Task: estimate the rev-vdW-DF2 result for tetragonal V4Zn5 (I4/mmm).
Answer: minimum V-V distance 2.515 Å, shortest V-Zn interatomic distance 2.670 Å and minimum Zn-Zn distance 2.557 Å

Q: What does r2SCAN give for the Σ3 (112)[1-10] symmetric tilt grain boundary (coherent twin) in bcc V?
A: The shortest V–V interatomic distance is 2.55 Å.